r2SCAN+rVV10 gives magnesium-doped monoclinic HfO₂, S.G. P21/c, 3.12% cation-site doping, O-site vacancies 1.56% compensating and 1.56% uncompensated (relaxed lattice parameters and positions (zero stress), one Hf₃₁MgO₆₂ SQS, no configurational averaging) an average effective coordination number of Mg of 5.8, a mean interatomic distance from Mg to its bonded neighbors of 2.118 Å, an average effective coordination number of Hf of 6.5, a mean interatomic distance from Hf to its bonded neighbors of 2.121 Å, an average effective coordination number of O of 3.4 and a mean interatomic distance from O to its bonded neighbors of 2.122 Å.

LAK with a full core hole on r2SCAN geometries predicts that an O atom (neighbours In at 2.05 Å (which has 6 O), In at 2.08 Å (6 O), In at 2.10 Å (6 O)) in a-In-Ga-O (cation ratio In:Ga = 2:1) (quenched structure 2, no defects, broadening of 1 eV, energy axis shifted so the ZnO peak matches experiment) (remark: not checked against measurements; a learned potential made the glass) has an O K-edge XANES peak height (absolute cross section, peak 1 of 4) of 0.77 Mb, a peak absorption cross section at the oxygen K edge (2nd peak out of 4) of 0.75 Mb, an O K-edge absorption cross section at the 3rd of 4 peaks of 0.74 Mb and a σ_abs at the 4th of 4 O K-edge maxima of 0.34 Mb.

r2SCAN meta-GGA gives a Zn atom (bonded to 4 O; to 5 O without the defect; 3.85 Å from the defect) at an O vacancy (charge +2; the missing O was bonded to 4 Zn; nearest metals Zn at 1.5 Å, Zn at 1.9 Å, Zn at 2.8 Å, Zn at 2.9 Å and Zn at 3.0 Å) in a-In-Zn-O (cation ratio In:Zn = 1:3) (remark: not checked against measurements; a learned potential made the glass; includes a lasting rearrangement of the glass; without the cell's charged background, about 0.2 eV higher per unit of positive charge; with the core hole its sign may differ) a Zn 1s binding energy shift in the initial-state approximation, relative to the Zn mean in the pristine film of 0.61 eV and an initial-state ΔBE(Zn 1s) vs. the same atom without the defect of 0.44 eV.

GGA-PBEsol gives the open [11-2] step on the (111) surface of Ni [#225] (unreconstructed monolayer-high step modeled by a (465) vicinal slab with 12.2 Å terraces, site-averaged over Ni having 9 neighbors within a radius of 2.94 Å) a displacement Δz from the ideal bulk site along the outward normal of the vicinal surface of -0.02 Å, a mean signed deviation of bond lengths from their bulk values of -0.6 %, an ε_d − E_F (occupied states only) of -1.82 eV and an atomic moment μ_at of 0.68 Bohr magnetons.